Calculated properties

Compound	Symmetry	Method	Result
cubic Mg2IrAu	Fm-3m, cubic	r2SCAN	mean Bader basin volume (Mg) 5.1 Å³; mean Bader basin volume (Ir) 27.6 Å³; mean Bader basin volume (Au) 25.4 Å³
monoclinic KNF5	C2/m, monoclinic	r²SCAN+rVV10	mean Bader basin volume (K) 18.7 Å³; mean Bader basin volume (N) 9.6 Å³; mean Bader basin volume (F) 15.0 Å³
orthorhombic Ca3PtAg2	Cmmm, orthorhombic	r2SCAN	mean Bader basin volume (Ca) 14.2 Å³; mean Bader basin volume (Pt) 34.3 Å³; mean Bader basin volume (Ag) 32.0 Å³
trigonal Ca6Sn2O	P-3m1, trigonal	r2SCAN	mean Bader basin volume (Ca) 16.2 Å³; mean Bader basin volume (Sn) 57.6 Å³; mean Bader basin volume (O) 15.8 Å³
Mg3Sb2	R-3c	r²SCAN+rVV10	mean Bader basin volume (Mg) 8.0 Å³; mean Bader basin volume (Sb) 56.0 Å³
rhombohedral Ge2Te3	R-3m, rhombohedral	r²SCAN+rVV10	mean Bader basin volume (Ge) 18.3 Å³; mean Bader basin volume (Te) 33.7 Å³
hexagonal Ba2Ag7In12	P-6, hexagonal	r2SCAN	mean Bader basin volume (Ba) 28.3 Å³; mean Bader basin volume (Ag) 23.6 Å³; mean Bader basin volume (In) 24.4 Å³
trigonal Ta2W	P-3m1, trigonal	r2SCAN	mean Bader basin volume (Ta) 16.1 Å³; mean Bader basin volume (W) 19.5 Å³
tetragonal ScTaGe	P4/nmm, tetragonal	r2SCAN	mean Bader basin volume (Sc) 12.2 Å³; mean Bader basin volume (Ta) 17.8 Å³; mean Bader basin volume (Ge) 26.9 Å³
CoRuSb4	P2/m	r2SCAN	mean Bader basin volume (Ru) 18.4 Å³; mean Bader basin volume (Co) 13.2 Å³; mean Bader basin volume (Sb) 23.3 Å³
Y2Pt3CuAl4	P-4m2	r2SCAN	mean Bader basin volume (Y) 15.6 Å³; mean Bader basin volume (Pt) 33.6 Å³; mean Bader basin volume (Cu) 18.8 Å³; mean Bader basin volume (Al) 7.5 Å³
triclinic GdPSe2S2	P-1, triclinic	r²SCAN+rVV10	mean Bader basin volume (Gd) 17.3 Å³; mean Bader basin volume (P) 12.0 Å³; mean Bader basin volume (Se) 31.8 Å³; mean Bader basin volume (S) 29.1 Å³
tetragonal SrGa4	I4/mmm, tetragonal	r2SCAN	mean Bader basin volume (Sr) 19.3 Å³; mean Bader basin volume (Ga) 21.3 Å³
trigonal Hf2N2Se	P-3m1, trigonal	r2SCAN	mean Bader basin volume (Hf) 11.4 Å³; mean Bader basin volume (N) 13.3 Å³; mean Bader basin volume (Se) 25.6 Å³
orthorhombic La8Ga2Al	Immm, orthorhombic	r2SCAN	mean Bader basin volume (La) 29.7 Å³; mean Bader basin volume (Ga) 32.5 Å³; mean Bader basin volume (Al) 35.3 Å³
tetragonal La2HfPd9	P4/mmm, tetragonal	r2SCAN	mean Bader basin volume (La) 18.0 Å³; mean Bader basin volume (Hf) 12.7 Å³; mean Bader basin volume (Pd) 18.0 Å³